Computed values

HSE06@PBE run on In2SeS in R3m, sheet, 1 layer (remark: doubtful) finished: ionization potential = 6.80 eV